Computed values

Formula; Symmetry; Theory; Tc within anisotropic Migdal-Eliashberg theory (SOC included) [K]
BiSc2O2; I4/mmm, #139; anisotropic Eliashberg theory in PBEsol, with spin-orbit coupling; 0.4